With HSE06@PBE, we obtain for a sheet of In2SeS (remark: doubtful) an electron affinity of 4.14 eV.
Calculations on tetragonal K2BaIrO4 [I-4m2, #119] (under biaxial strain of -2% in the (001) plane) with M06-SX yield a net spin moment of 0.00 μB per atom.